Simulation summary

TiW5Re4 (No. 166)
functional: DFT-r2SCAN
density: 18.49 g/cm³
energy above competing phases: 23 meV/atom
cohesive energy: 7.61 eV/atom
states at Fermi level: 0.53 per eV per atom

Zr2TiIr3BiSb2 (No. 119)
functional: DFT-r2SCAN
bulk modulus: 158 GPa

KGaAl2SnP4 (No. 156)
functional: Boltzmann equation in r²SCAN+rVV10
share of the lattice thermal conductivity that is tunnelling between modes at 300 K by the Boltzmann equation in r2SCAN: 0.67 %
ratio of the lattice thermal conductivity in r2SCAN with dispersion forces at 300 K in the best direction to that in the worst: 6.3
lattice thermal conductivity in r2SCAN with dispersion forces at 300 K in the worst direction: 2.11 W/(m K)
mean width of the phonons, as a share of their frequency, in r2SCAN with dispersion forces at 300 K: 0.6 %
mean lattice thermal conductivity at 300 K by the Boltzmann equation in r2SCAN: 9.64 W/(m K)

Cu2Ga4Bi (No. 139)
functional: DFT-PBEsol
density: 8.06 g/cm³
energy above competing phases: 69 meV/atom
states at Fermi level: 0.31 per eV per atom

CeHfSbO6 (No. 149)
functional: DFT-HSE06
remark: the magnetic order is undecided
net magnetic moment: 0.1 μB/atom

La2FeN2 (No. 139)
functional: DFT-r2SCAN
shear modulus: 63 GPa
Young's modulus: 159 GPa

beta′-molybdenum trioxide (No. 14), temperature: 300
functional: DFT-r2SCAN
lattice thermal conductivity in its best direction at 300 K by the Boltzmann equation in r2SCAN: 7.41 W/(m K)
mean lattice thermal conductivity with one isotope of each element at 300 K by the Boltzmann equation in r2SCAN: 4.67 W/(m K)
share of the heat-carrying phonons' scattering that is by four-phonon collisions at 300 K by the Boltzmann equation in r2SCAN: 10.5 %
free path beyond which half of the heat is carried at 300 K by the Boltzmann equation in r2SCAN: 9.0 nm
lattice thermal conductivity along a at 300 K by the Boltzmann equation in r2SCAN: 7.41 W/(m K)
lattice thermal conductivity along b at 300 K by the Boltzmann equation in r2SCAN: 3.48 W/(m K)

CsTlAg2Mn6Te8 (No. 26), temperature: 300
functional: Boltzmann equation in r²SCAN+rVV10
mean width of the phonons, as a share of their frequency, at 300 K by the Boltzmann equation in r2SCAN: 4.67 %
share of the lattice thermal conductivity that is tunnelling between modes at 300 K by the Boltzmann equation in r2SCAN: 30.07 %

NdSb5O12 (R-3m)
functional: DFT-HSE06
remark: 4f levels left out
computed least direct gap: 4.91 eV
computed band gap with spin-orbit coupling: 4.65 eV

CsCu2Se2 (No. 139)
functional: DFT-r2SCAN
contrast of the reflectance between polarisations at 555 nm: 10 points

nitrosonium hexafluorophosphate (No. 205)
functional: r²SCAN+rVV10
shear modulus: 12 GPa
Young's modulus: 33 GPa

MgNiO2 (No. 141), (100) facet
functional: r²SCAN+U
surface energy: 1.1 J/m2

ReB2-type ruthenium diboride, (10-11) facet
functional: DFT-r2SCAN
surface energy: 2.5 J/m2

Hf6Os5Hg (No. 123)
functional: DFT-PBEsol
shear modulus: 98 GPa
Young's modulus: 253 GPa

Au4Be3 (No. 139), spin-orbit: if heavy
functional: Eliashberg theory (on r²SCAN's linear response, with PBEsol's spin-orbit correction)
superconducting temperature by isotropic Eliashberg theory: 2.4 K
superconducting temperature by anisotropic Eliashberg theory in r2SCAN, with any correction for spin-orbit coupling: 2.5 K
electron-phonon coupling λ: 0.67
logarithmic mean energy of the phonons that couple in r2SCAN, with any correction for spin-orbit coupling: 11.1 meV
Sommerfeld coefficient γ in r2SCAN, with any correction for spin-orbit coupling: 6.44 mJ/(mol K²)
London penetration depth without defects in r2SCAN, with any correction for spin-orbit coupling: 32 nm

Y3InTe6 (No. 36)
functional: DFT-r2SCAN
net magnetic moment: 0.0 μB/atom